Formula  Symmetry  Theory  ΔEf [eV/atom]
Cu2Nb8O21  No. 12  r²SCAN  -2.6